DFT results

| crystal | space group | functional | remark | result |
|---|---|---|---|---|
| V6AuSn | Amm2, No. 38 | DFT-r2SCAN | - | V 3d contribution to N(EF) in states per eV per V atom 0.69; Au 5d contribution to N(EF) in states per eV per Au atom 0.12; Sn 5s contribution to N(EF) in states per eV per Sn atom 0.013; Sn 5p contribution to N(EF) in states per eV per Sn atom 0.093 |
| La2MgIn | P4/mmm | DFT-r2SCAN | - | ħω_p (intraband, unscreened) 2.84 eV; lowest principal unscreened plasma frequency 2.72 eV; lowest volume plasmon energy Ep 11.16 eV; LSPR quality factor −ε′/ε″ (λ = 633 nm) 0.14; solar-weighted absorptance of an optically thick sample 42 %; visible light transmittance of a 10 nm film 22 % |
| antifluorite dilithium polonide | - | r²SCAN+rVV10 | - | incompressibility 24 GPa |
| Ba3Ir4Sn16 | I4/mmm, No. 139 | DFT-r2SCAN | - | formation enthalpy -0.38 eV atom⁻¹ |
| LuGG (Lu3Ga5O12) | Ia-3d, No. 230 | DFT-r2SCAN | - | band-gap shift per unit pressure 34.1 meV/GPa; calculated hydrostatic deformation potential of the gap (dE_g/dlnV) -6.22 eV; calculated direct-gap volume deformation potential aV -6.22 eV; K 183 GPa |
| ScHfIrGa | P4mm, No. 99 | DFT-r2SCAN | - | ε″ (interband, 3 eV) 13; ε″ (interband, 5 eV) 14 |
| DyCr4Al8 | I4/mmm | DFT-r2SCAN | - | total moment (4f moments not included) 0.00 μB per formula unit |
| SrLa5In4 | P4/mmm, No. 123 | DFT-r2SCAN | metallic, and in good metals electrons carry most of the heat | bulk-to-shear modulus ratio 2.11; vl 3.12 km s⁻¹; shear-wave speed cs 1.68 km s⁻¹; average sound speed v_avg 1.88 km s⁻¹; Debye temperature (ΘD) 171 K; minimal lattice thermal conductivity (k_min) 0.34 W m⁻¹ K⁻¹ |